[r2SCAN+rVV10] PbIn2ThBr8 in P2/m: 6s-projected electron count per Pb site in the occupied bands = 2.0, VBM-referenced center of mass of the occupied Pb 6s partial DOS = -7.45 eV, 6p-projected electron count per Pb site in the occupied bands = 1.3, 5s-projected electron count per In site in the occupied bands = 1.9, VBM-referenced center of mass of the occupied In 5s partial DOS = -2.32 eV, 5p-projected electron count per In site in the occupied bands = 0.8
[r²SCAN] BiTiGeO6 in P-31c: 4s-projected electron count per Ge site in the occupied bands = 0.5, germanium 4s band centre (filled states only, Fermi level at zero) = -7.88 eV, 4p-projected electron count per Ge site in the occupied bands = 0.9, germanium 4p band centre (filled states only, Fermi level at zero) = -5.16 eV, 2p-projected electron count per O site in the occupied bands = 4.9, oxygen 2p band centre (filled states only, Fermi level at zero) = -3.15 eV
[r2SCAN+U] Tl2ZnV3F12 in C2/m: 3d-projected electron count per V site in the occupied bands = 3.1, vanadium 3d band centre (filled states only, Fermi level at zero) = -2.81 eV, 2p-projected electron count per F site in the occupied bands = 5.6, fluorine 2p band centre (filled states only, Fermi level at zero) = -6.42 eV
[r²SCAN] Pr(SO4)Cl in P21/c: 2p-projected electron count per O site in the occupied bands = 4.8, VBM-referenced center of mass of the occupied O 2p partial DOS = -2.96 eV
[r²SCAN] Mo2FeNi in P4/mmm: 4d-projected electron count per Mo site in the occupied bands = 5.4, molybdenum 4d band centre (filled states only, Fermi level at zero) = -2.82 eV, 3d-projected electron count per Fe site in the occupied bands = 6.7, iron 3d band centre (filled states only, Fermi level at zero) = -2.61 eV, 3d-projected electron count per Ni site in the occupied bands = 8.7, nickel 3d band centre (filled states only, Fermi level at zero) = -2.27 eV
[r²SCAN] Na5AmTaP4 in Cc: 6d-projected electron count per Am site in the occupied bands = 1.9, 5f-projected electron count per Am site in the occupied bands = 6.8, VBM-referenced center of mass of the occupied Am 5f partial DOS = -0.30 eV, 5d-projected electron count per Ta site in the occupied bands = 3.9, 3p-projected electron count per P site in the occupied bands = 4.2, VBM-referenced center of mass of the occupied P 3p partial DOS = -2.54 eV
[r²SCAN] LaScGeO5 in C2/c: 4s-projected electron count per Ge site in the occupied bands = 0.5, VBM-referenced center of mass of the occupied Ge 4s partial DOS = -6.62 eV, 4p-projected electron count per Ge site in the occupied bands = 1.0, VBM-referenced center of mass of the occupied Ge 4p partial DOS = -3.85 eV, 2p-projected electron count per O site in the occupied bands = 4.9, VBM-referenced center of mass of the occupied O 2p partial DOS = -1.94 eV
[r²SCAN] Ba2Pd6AgB in R-3m: 5p-projected electron count per Ba site in the occupied bands = 6.0, barium 5p band centre (filled states only, Fermi level at zero) = -13.45 eV, 4d-projected electron count per Pd site in the occupied bands = 9.4, palladium 4d band centre (filled states only, Fermi level at zero) = -2.72 eV, 4d-projected electron count per Ag site in the occupied bands = 9.8, silver 4d band centre (filled states only, Fermi level at zero) = -4.67 eV
[r²SCAN] Eu2MgIrO6 in P21/c: 2p-projected electron count per O site in the occupied bands = 4.9, oxygen 2p band centre (filled states only, Fermi level at zero) = -3.90 eV
[r²SCAN] PdCd in P4/mmm: 4d-projected electron count per Pd site in the occupied bands = 9.6, palladium 4d band centre (filled states only, Fermi level at zero) = -2.85 eV, 4d-projected electron count per Cd site in the occupied bands = 10, cadmium 4d band centre (filled states only, Fermi level at zero) = -9.14 eV
[r²SCAN] La4AgGa in P4/mcc: 4s-projected electron count per Ga site in the occupied bands = 1.1, gallium 4s band centre (filled states only, Fermi level at zero) = -5.87 eV, 4p-projected electron count per Ga site in the occupied bands = 2.0, gallium 4p band centre (filled states only, Fermi level at zero) = -1.55 eV
[r²SCAN] La2Co2PdP4 in P-4m2: 5d-projected electron count per La site in the occupied bands = 2.2, 4f-projected electron count per La site in the occupied bands = 0.2, lanthanum 4f band centre (filled states only, Fermi level at zero) = -1.95 eV, 3d-projected electron count per Co site in the occupied bands = 7.9, cobalt 3d band centre (filled states only, Fermi level at zero) = -2.00 eV, 4d-projected electron count per Pd site in the occupied bands = 9.2
[r²SCAN] BiMg2InO6 in R3: 5p-projected electron count per In site in the occupied bands = 0.7, VBM-referenced center of mass of the occupied In 5p partial DOS = -2.73 eV, 2p-projected electron count per O site in the occupied bands = 5.1, VBM-referenced center of mass of the occupied O 2p partial DOS = -1.64 eV
[r²SCAN] MgNi3Zn2 in P4/mmm: 3d-projected electron count per Ni site in the occupied bands = 9.1, nickel 3d band centre (filled states only, Fermi level at zero) = -1.74 eV, 3d-projected electron count per Zn site in the occupied bands = 10, zinc 3d band centre (filled states only, Fermi level at zero) = -7.38 eV
[r2SCAN+rVV10] Ba4TaP4 in P42/nmc: 5p-projected electron count per Ba site in the occupied bands = 6.0, barium 5p band centre (filled states only, Fermi level at zero) = -14.21 eV, 5d-projected electron count per Ta site in the occupied bands = 4.0, 3p-projected electron count per P site in the occupied bands = 4.5, phosphorus 3p band centre (filled states only, Fermi level at zero) = -2.75 eV
[r²SCAN] CsAgInF6 in Imma: 5p-projected electron count per In site in the occupied bands = 0.5, VBM-referenced center of mass of the occupied In 5p partial DOS = -4.02 eV, 2p-projected electron count per F site in the occupied bands = 5.6, VBM-referenced center of mass of the occupied F 2p partial DOS = -3.01 eV
[r2SCAN+rVV10] Cs4CeNp3Se8 in R-3m: 5f-projected electron count per Np site in the occupied bands = 4.2, VBM-referenced center of mass of the occupied Np 5f partial DOS = -0.73 eV, 4p-projected electron count per Se site in the occupied bands = 4.8, VBM-referenced center of mass of the occupied Se 4p partial DOS = -2.80 eV
[r²SCAN] LaCoIn4 in Pmma: 5d-projected electron count per La site in the occupied bands = 2.2, lanthanum 5d band centre (filled states only, Fermi level at zero) = -2.47 eV, 4f-projected electron count per La site in the occupied bands = 0.2, lanthanum 4f band centre (filled states only, Fermi level at zero) = -1.49 eV, 3d-projected electron count per Co site in the occupied bands = 8.0, cobalt 3d band centre (filled states only, Fermi level at zero) = -1.79 eV
[r2SCAN+rVV10] Hg3In2S6 in R3: 5d-projected electron count per Hg site in the occupied bands = 9.9, VBM-referenced center of mass of the occupied Hg 5d partial DOS = -6.28 eV, 5s-projected electron count per In site in the occupied bands = 0.9, VBM-referenced center of mass of the occupied In 5s partial DOS = -6.56 eV, 5p-projected electron count per In site in the occupied bands = 1.5, 3p-projected electron count per S site in the occupied bands = 4.8
[r2SCAN+rVV10] La5Sb2 in C2/c: 5p-projected electron count per Sb site in the occupied bands = 3.5, antimony 5p band centre (filled states only, Fermi level at zero) = -2.71 eV
[r²SCAN] RhPdGe2 in Pmc21: 4d-projected electron count per Rh site in the occupied bands = 8.4, rhodium 4d band centre (filled states only, Fermi level at zero) = -3.02 eV, 4d-projected electron count per Pd site in the occupied bands = 9.2, palladium 4d band centre (filled states only, Fermi level at zero) = -3.85 eV, 4s-projected electron count per Ge site in the occupied bands = 1.4, germanium 4s band centre (filled states only, Fermi level at zero) = -9.05 eV
[r2SCAN+rVV10] C7H6Cu2I2N2 in P21/c: 3d-projected electron count per Cu site in the occupied bands = 9.8, VBM-referenced center of mass of the occupied Cu 3d partial DOS = -1.50 eV, 2p-projected electron count per C site in the occupied bands = 2.6, VBM-referenced center of mass of the occupied C 2p partial DOS = -5.65 eV, 2p-projected electron count per N site in the occupied bands = 3.5, VBM-referenced center of mass of the occupied N 2p partial DOS = -6.41 eV
[r²SCAN] Lu5Tc2O12 in C2/m: 5d-projected electron count per Lu site in the occupied bands = 1.2, VBM-referenced center of mass of the occupied Lu 5d partial DOS = -3.79 eV, 4f-projected electron count per Lu site in the occupied bands = 14, VBM-referenced center of mass of the occupied Lu 4f partial DOS = -2.82 eV, 4d-projected electron count per Tc site in the occupied bands = 4.7, VBM-referenced center of mass of the occupied Tc 4d partial DOS = -4.37 eV
[r2SCAN+rVV10] RbAg2AsS4 in I222: 4p-projected electron count per As site in the occupied bands = 2.7, 3p-projected electron count per S site in the occupied bands = 4.7, VBM-referenced center of mass of the occupied S 3p partial DOS = -3.42 eV